DFT results

Ca$_4$Ni$_3$CoSi$_8$O$_{24}$ in P2, No. 3 | r²SCAN+U | formation energy -2.88 eV/atom
BBi in Cmme, No. 67 | r²SCAN+rVV10 | formation energy 0.31 eV/atom
CuMg$_4$O$_5$ in C2/m, No. 12 | r²SCAN+U | formation energy -2.57 eV/atom
Co$_7$Pt in Fmm2, No. 42 | DFT (r2SCAN) | formation energy -0.01 eV/atom
Ba$_3$ZrMo$_2$O$_9$ in C2, No. 5 | r²SCAN+U | formation energy -2.99 eV/atom
MgCoNi in Imma, No. 74 | DFT (r2SCAN) | formation energy -0.07 eV/atom
La$_3$Mn$_2$PN$_4$ in P4/mmm, No. 123 | DFT (r2SCAN) | formation energy -1.26 eV/atom
MgCoRh$_2$ in Fm$\bar{3}$m, No. 225 | DFT (r2SCAN) | formation energy -0.21 eV/atom
AlSbO$_3$S in P$\bar{1}$, No. 2 | r²SCAN+rVV10 | formation energy -2.00 eV/atom
BaSnRuO$_5$ in Pbam, No. 55 | hybrid DFT (HSE06) | formation energy -1.77 eV/atom
ordered ZnTe$_{0.5}$S$_{0.5}$ in Pna2$_1$, No. 33 | r²SCAN+rVV10 | formation energy -0.72 eV/atom
Heusler Fe$_2$VGe | DFT (PBEsol) | formation energy -0.32 eV/atom
Na3MnO4 in Pmn21 | r²SCAN+U | formation energy -1.77 eV/atom
V$_3$(PO$_4$)$_2$ in Cmce, No. 64 | r²SCAN+U | formation energy -2.45 eV/atom
LaZnO$_2$ in P4mm, No. 99 | DFT (r2SCAN) | formation energy -2.65 eV/atom
GeC in R$\bar{3}$m, No. 166 | r²SCAN+rVV10 | formation energy 0.48 eV/atom
Ba$_2$Mg$_3$O$_5$ in Pmmn, No. 59 | DFT (r2SCAN) | formation energy -2.85 eV/atom
Ca$_3$MgSn$_2$ in Pmn2$_1$, No. 31, no spin | DFT (r2SCAN) | formation energy -0.69 eV/atom
CsSr4YAs4 in P21/c | r²SCAN+rVV10 | formation energy -1.24 eV/atom
CuMgMo$_2$N$_3$ in P$\bar{3}$m1, No. 164 | DFT (r2SCAN) | formation energy -0.69 eV/atom
AuGeNbO$_5$ in P2$_1$, No. 4 | DFT (r2SCAN) | formation energy -1.80 eV/atom
Ba2ZnP2 in Ibam | DFT (r2SCAN) | formation energy -1.10 eV/atom
BaTe in Cmcm, No. 63 | r²SCAN+rVV10 | formation energy -2.01 eV/atom [expt.: BaTe (Fm-3m): formation enthalpy = -64.4 kcal/mol, or -1.4 eV/atom (298 K)]
TiIrO$_4$ in I$\bar{4}$m2, No. 119 | DFT (r2SCAN) | formation energy -1.91 eV/atom